{"formula": "atomic F adsorbed on GaN(0001), with three F for every four top Ga atoms", "case": "0.95 adsorbates per nm²", "xc": "r2SCAN+rVV10", "remark": "a self-trapped state could be lower; the gap nearly closes, so it's sensitive to the cell and method; the slab has an unscreened polarization field; a bond of the surface opens", "deformation energy of the surface [eV]": 1.23, "interaction energy of the deformed adsorbate and surface [eV]": -4.12, "nonlocal dispersion term of the adsorption energy [eV]": -0.15, "zero-point energy change on adsorption [eV]": 0.05, "highest harmonic wavenumber of the adsorbate [cm-1]": 396}
{"formula": "uncovered (111) face of rhodium", "case": "C atom (in C8H24N4Ta; bonded to 3 H and N; one of 8 alike) of reacted Ta(NMe2)5 (split into C8H24N4Ta (on Rh) and C2H6N (on Rh)), adsorbate coverage of 1.01 per nm²", "xc": "RPBE ΔSCF on r2SCAN+rVV10 geometries", "remark": "its lab check passed, but had no case like this; other products may be lower; the hole is probably overscreened in this small cell; a charge-transfer final state, so the main line may lie higher", "core-level C 1s binding energy (from the Fermi level, calibrated to one measured line) [eV]": 286.05}
{"formula": "clean Ru(0001) single-crystal surface", "case": "ordered monolayer of the amine C6H7N (R-NH2 → RNH2*, R = phenyl), surface density 4.54 molecules per nm², 2 in each cell", "xc": "optB88-vdW on rev-vdW-DF2 geometries", "remark": "not checked against measurements; not every molecule is bonded to the surface", "reaction energy per molecule (from the uncoated surface and the gas, negative if favourable) [eV]": -1.19}
{"formula": "a-In-Ga-Zn-O (In:Ga:Zn = 1:3:6) containing an O_i defect", "case": "site hosting a peroxo group at defect charge 0, each O bound to two Zn (1.96, 1.98 Å for one and 2.01, 2.07 Å for the other), Fermi level at the bottom of the conduction band, with respect to 1/2 O2", "xc": "HSE06 (relaxed in HSE06)", "remark": "a learned potential made the glass; not checked against measurements, and a related check on crystals missed; one site in one model; includes a lasting rearrangement of the glass", "formation energy (charge 0) [eV]": 0.83}
{"formula": "first transition state in the aqueous cleavage of the Si-Si bond of SiH2(OH)-SiH2SiH3 (a cluster model of silicon) by water", "case": "3 further explicit waters, in pure water, direct path with no adduct; at this point: Si-O forms, Si-Si breaks and H transfer", "xc": "ωB97M-V/SMD//B3LYP-D4", "Si-Si Wiberg bond order (bond to the leaving group)": 0.28, "intrinsic atomic orbital charge on the central Si [e]": 1.27, "intrinsic atomic orbital charge on the leaving Si [e]": -0.30, "Si-O Wiberg bond order (forming bond)": 0.64}
{"formula": "zincite (zinc oxide)", "case": "substitutional S on the O site complexed with substitutional N on the O site, q = -1", "xc": "DFT (r2SCAN)", "remark": "such values missed their lab check, which had only other elements", "initial-state Zn 2p binding-energy shift from the perfect crystal (one atom 1.2 Å from the defect's centre) [eV]": -0.23, "initial-state Zn 2p binding-energy shift from the perfect crystal (mean over 2 atoms 2.5 Å from the defect's centre) [eV]": -0.61, "initial-state Zn 2p binding-energy shift from the perfect crystal (one atom 2.7 Å from the defect's centre) [eV]": 0.12, "initial-state Zn 2p binding-energy shift from the perfect crystal (one atom 2.8 Å from the defect's centre) [eV]": 0.10, "initial-state Zn 2p binding-energy shift from the perfect crystal (one atom 3.4 Å from the defect's centre) [eV]": -0.65, "initial-state Zn 2p binding-energy shift from the perfect crystal (one atom 3.6 Å from the defect's centre, the lower in value of 2 sorts there) [eV]": -0.40}
{"formula": "amorphous In-Ga-Zn oxide (In:Ga:Zn = 1:2:1)", "case": "O atom (neighbours Ga at 1.89 Å (which has 4 O), In at 2.22 Å (5 O), In at 2.23 Å (5 O), In at 2.44 Å (6 O); 1.75 Å from the defect) at an O vacancy (charge +2; the missing O was bonded to 2 In and 1 Ga; nearest metals Ga at 2.0 Å, In at 2.0 Å, In at 2.9 Å, In at 3.4 Å and Ga at 3.5 Å)", "xc": "r2SCAN with half a core hole", "remark": "such values missed their lab check; a learned potential made the glass; includes a lasting rearrangement of the glass", "shift of the onset of the O K-edge absorption (relative to the same atom without the defect) [eV]": -0.01, "shift of the centroid of the O K-edge absorption (relative to the same atom without the defect) [eV]": -0.23}
{"formula": "wurtzite-type Al0.75Sc0.25N substituted with zinc on 12.5% of the cation sites and compensating nitrogen vacancies on 4.17% of the nitrogen sites", "case": "fully relaxed Al30Sc12Zn6N46 supercell, one special quasi-random structure", "xc": "r2SCAN+rVV10", "remark": "not checked against measurements", "lattice constant a [Å]": 3.257, "lattice constant c [Å]": 4.998}
{"formula": "unimolecular decomposition of ZrF3Cl(g) to ZrF3(g) and Cl(g)", "xc": "r2SCAN-D4//ωB97X-D3(BJ)", "remark": "not checked against measurements", "bond dissociation energy at 0 K [eV]": 5.12}
{"formula": "unimolecular decomposition of WFCl4(g) to WCl4(g) and F(g)", "xc": "PBE0-D3(BJ)//ωB97X-D3(BJ)", "remark": "not checked against measurements", "bond dissociation energy at 0 K [eV]": 4.23}
{"formula": "SiO2 on 4H-SiC(11-20)", "case": "Si atom (bonded to 4 C at 1.70 to 1.89 Å; bonded to the added C; 5.0 Å into the 4H-SiC from the interface) at interstitial C (charge -2; 6.5 Å into the 4H-SiC from the interface) in a stack", "xc": "HSE06 ΔSCF", "remark": "atoms' shifts narrowly missed their lab check; one small model of the interface; the frozen core made Si's shifts 12% too large in test molecules", "core-level Si 2p binding-energy shift (relative to the same atom without the defect) [eV]": -2.11}
{"formula": "Si(100) (2×1) reconstructed surface with every dimer atom capped by one H", "case": "reaction Si-H* + SiCl4 → Si-SiCl3* + HCl, supercell area of 1.18 nm²", "xc": "rev-vdW-DF2//r2SCAN+rVV10", "remark": "not checked against measurements; other bonds change too", "reaction energy (from the separated reactants to the adsorbed products) [eV]": 0.17, "reaction energy (from the separated reactants to the separated products) [eV]": 0.35, "desorption energy of the gaseous product [eV]": 0.18}
{"formula": "2H-aluminum nitride", "case": "antisite N on the Al sublattice, charge +1, spin 1/2, about Cs symmetry, nucleus: N with 3 N at 1.44 to 1.45 Å, part of the defect and with the most spin", "xc": "r2SCAN on HSE06 geometries", "remark": "in a test radical the isotropic part was over 25% off the all-electron value", "isotropic ¹⁴N hyperfine coupling a [MHz]": 107, "axial ¹⁴N hyperfine coupling b (A∥ = a + 2b) [MHz]": 33.3}
{"formula": "aqueous [GeF3(OH)2]⁻", "case": "trigonal bipyramidal, singlet", "xc": "ωB97M-V/SMD//B3LYP-D4 with no outer waters", "intrinsic atomic orbital charge on Ge [e]": 1.85, "mean intrinsic atomic orbital charge per F ligand [e]": -0.63, "mean intrinsic atomic orbital charge per hydroxide ligand [e]": -0.48, "intrinsic atomic orbital charge on the most positive H [e]": 0.408}
{"formula": "uncovered (110) face of molybdenum", "case": "Ti atom (in C6H18N3Ti; bonded to 3 N, and to 2 Mo of the surface) of the adsorbed product of the step Ti(NMe2)4 → Ti(NMe2)3* + NMe2*, adsorbate coverage of 0.89 per nm²", "xc": "r2SCAN on r2SCAN+rVV10 geometries", "remark": "the product may have lower forms", "Bader charge of Ti (ground state) [e]": 1.62, "Bader charge of Ti (with the core hole, counting its charge) [e]": 1.21, "adsorbate's gain of Bader electrons with the core hole (which overstates the charge transfer)": 1.22}
{"formula": "Ir", "sg": "Fm-3m", "case": "(111) surface, unreconstructed", "xc": "RPBE on rescaled PBEsol geometries", "remark": "not checked against measurements", "surface energy [J/m2]": 2.07}
{"formula": "rutile-type TiO2", "case": "P42/mnm phase, (100) film, biaxial strain of 0%", "xc": "r2SCAN+rVV10", "remark": "not checked against measurements", "share of O in the valence band edge": 0.97, "share of Ti in the conduction band edge": 0.96}
{"formula": "3C-SiC (F-43m) with Al on 3.12% of the Si sites (1.5×10²¹ cm⁻³)", "case": "periodic array of neutral dopants, at the undoped r2SCAN lattice, no spin-orbit coupling", "xc": "TASK on r2SCAN geometries", "remark": "the same calculation in HSE06 missed its lab check", "calculated change in the band gap on doping (between the host-like band edges) [eV]": -0.010}
{"formula": "layered hexagonal (held flat) GaN with Gd on 8.33% of the cation sites", "case": "clamped to the wurtzite phase's (0001) plane at +2% biaxial strain, one quasi-random Ga44Gd4N48 cell", "xc": "DFT-LDA", "remark": "not checked against measurements", "energy relative to the wurtzite film [meV per formula unit]": 417.5}
{"formula": "H/O/TiN(111) with a full O layer on the next-layer N sites and an H:O ratio of 1:3, H sitting on O", "case": "reaction O-H* + hexyne → O-(hexyne·H)* (hexyne = 3-hexyne), supercell area of 0.93 nm²", "xc": "optB88-vdW//r2SCAN+rVV10", "remark": "r2SCAN+rVV10 missed its lab check on barriers; a higher saddle may lie on the way; its electronic state is in doubt", "activation barrier (from the adsorbed state) [eV]": 0.91, "transition-state energy (relative to the separated reactants) [eV]": -0.07}
{"formula": "gas-phase reaction SnMe(NMe2)3 → SnMe(NMe2)2 + NMe2", "xc": "ωB97M-V//PBE0-D3(BJ)", "remark": "not checked against measurements", "bond dissociation enthalpy at 298 K [kJ/mol]": 249.9, "Gibbs energy of reaction at 298 K and 1 bar [kJ/mol]": 191, "Gibbs energy of reaction at 500 K and 1 bar [kJ/mol]": 149, "Gibbs energy of reaction at 700 K and 1 bar [kJ/mol]": 107}
{"formula": "the aqueous cleavage of the Si-O bond of SiH3-OH by HF2⁻", "case": "3 further explicit waters, etchant at 1 mol/L, an alternative to the lowest path found, associative path", "xc": "r2SCAN-D4/SMD//B3LYP-D4", "remark": "this method missed its lab check; rough, as a constrained structure stands in for a saddle", "Gibbs energy barrier at 25 °C (largest rise from the reactants or any minimum reached first) [kJ/mol]": 68.5}
{"formula": "clean (001) surface of C54-type TiSi2", "case": "reaction [C2H3O2]* + Ru(tmm)(CO)3 → [C2H3O2]Ru(tmm)(CO)2* + CO (Ru(tmm)(CO)3 = tricarbonyl(trimethylenemethane)ruthenium) at a full inhibitor layer of acetic acid (bound by AcOH → C2H3O2* + H*; 3.2 per nm²), less one molecule per cell,, surface cell area 1.57 nm², p = 10 Pa", "xc": "transition-state theory on optB88-vdW//r2SCAN+rVV10", "remark": "not checked against measurements; an unconfirmed saddle; its electronic state is in doubt; the slab has a lower form; with estimated vibrations", "log10 of the net rate per site in s⁻¹, ignoring competing reactions (150 °C)": -7.5, "log10 of the net rate per site in s⁻¹, ignoring competing reactions (250 °C)": -6.5, "log10 of the net rate per site in s⁻¹, ignoring competing reactions (350 °C)": -5.8}
{"formula": "amorphous In-Ga oxide (In:Ga = 1:1)", "case": "O atom (bonded to 1 In and 2 Ga; 3.13 Å from the defect) at an O vacancy holding one H (charge +1; as H on metal; the missing O was bonded to 2 In and 1 Ga; nearest metals Ga at 1.7 Å, In at 2.1 Å, In at 2.8 Å, Ga at 3.1 Å and Ga at 3.2 Å)", "xc": "DFT (r2SCAN)", "remark": "not checked against measurements; a learned potential made the glass; without the cell's charged background, about 0.2 eV higher per unit of positive charge; with the core hole its sign may differ", "initial-state O 1s binding-energy shift (relative to its element's mean in the defect-free film) [eV]": 0.16, "initial-state O 1s binding-energy shift (relative to the same atom without the defect) [eV]": 0.09}
{"formula": "amorphous SiO2 after drying, with exposed, strained Si and a free OH coverage of 1.4 per nm²", "case": "SiH4 adsorbed, supercell area of 1.45 nm²", "xc": "r2SCAN+rVV10", "remark": "not checked against measurements; one patch of a glass that a learned potential made; the slab has a lower form", "molecular adsorption energy (negative if bound) [eV]": -0.31}
{"formula": "an isolated pair of neutral He and Xe atoms", "case": "lowest electronic state found, spin-unrestricted", "xc": "scalar-relativistic MP2", "remark": "less sure, as one determinant describes the pair poorly; unlike r2SCAN's", "net number of unpaired spins (0.125 Å apart)": 0.00}
{"formula": "Ag_6 cluster on the clean InP(110) surface", "case": "most stable structure located, not reacted with the substrate", "xc": "DFT (PBEsol)", "remark": "the same calculation in r2SCAN+rVV10 missed its lab check; a larger cell may hold a lower, longer shape", "binding energy per atom against isolated adatoms (positive if bound) [eV]": 0.49, "energy per atom relative to the bulk metal [eV]": 0.64, "binding energy per atom against free atoms (positive if bound) [eV]": 2.44, "energy to split into adsorbed clusters of 4 and 2 atoms [eV]": -0.33, "energy to split into adsorbed clusters of 3 and 3 atoms [eV]": 0.37}
{"formula": "hydroxylated α-Al2O3(0001), with 15.3 bridging OH per nm²", "case": "reaction O-H* + (O)2MoF4* → (O)3MoF3* + HF (later ligand exchange; following O-H* + MoF6 → O-MoF5* + HF and then O-H* + O-MoF5* → (O)2MoF4* + HF; the grafted Mo is bonded to two O and one OH of the surface), 1.37 nm² cell", "xc": "transition-state theory on rev-vdW-DF2//r2SCAN+rVV10", "remark": "r2SCAN+rVV10 missed its lab check on barriers; the products lie above the transition state", "log10 of the rate constant of crossing the barrier in s⁻¹ (100 °C)": 5.4, "log10 of the rate constant of crossing the barrier in s⁻¹ (200 °C)": 7.0, "log10 of the rate constant of crossing the barrier in s⁻¹ (300 °C)": 8.1, "log10 of the rate constant of crossing the barrier in s⁻¹ (400 °C)": 8.8}
{"formula": "the reaction Mo(NH2)Br2* → Mo(NH)Br2* + H* on Mo/N-terminated β-Mo2N(001)", "xc": "optB88-vdW//rev-vdW-DF2", "remark": "this method puts whole depositions too far uphill", "reaction energy (each species adsorbed separately) [eV]": 0.05}
{"formula": "the first transition state in the aqueous cleavage of the Ti-N bond of Ti(OOH)(OH)2-NHTi(OH)3 (a cluster model of titanium nitride in peroxide) by H2O2 (keeping its O-O bond)", "case": "3 further explicit waters, etchant at 1 mol/L, a path on which the metal first binds the new group; at this point: Ti-O forms", "xc": "ωB97M-V/SMD//B3LYP-D4", "Ti-N Wiberg bond order (bond to the leaving group)": 0.54, "intrinsic atomic orbital charge on the central Ti [e]": 1.48, "intrinsic atomic orbital charge on the leaving N [e]": -0.95, "Ti-O Wiberg bond order (forming bond)": 0.04}
{"formula": "titanium trialuminide (Al3Ti)", "sg": "I4/mmm, tetragonal", "case": "substrate-free layer, 0.69 nm thick, parallel to the (112) plane, D022 structure, 3 atomic layers, 300 K, current along [11-1]", "xc": "PBEsol on rescaled r2SCAN geometries", "remark": "not checked against measurements; functionals differ widely on its moments", "ballistic conductance per width (Fermi level shifted by -0.2 eV) [G₀/nm]": 3.86, "ballistic conductance per width (Fermi level shifted by -0.1 eV) [G₀/nm]": 4.03, "ballistic conductance per width (Fermi level shifted by +0.1 eV) [G₀/nm]": 4.63, "ballistic conductance per width (Fermi level shifted by +0.2 eV) [G₀/nm]": 4.56}
{"formula": "the gas-phase dissociative ionization e⁻ + InHMe → InMe + H⁺ + 2 e⁻", "xc": "B2GP-PLYP-D3(BJ)//ωB97X-D3(BJ)", "remark": "not checked against measurements", "thermochemical threshold energy at 0 K [eV]": 14.82}